DFT results

r²SCAN+rVV10 predicts that a surface Mo atom (bonded to 10 Mo, and to N of the adsorbate; 0.1 Å above the adsorbate-free surface's top heavy atom) beside intact adsorbed HNMe2 on bare Mo(110) (coverage 0.89 per nm²) has a smallest bonded Mo–Mo distance of 2.72 Å, a Mo-Mo bond length (max) of 3.17 Å and a substrate–adsorbate bond distance d(Mo–N) of 2.32 Å.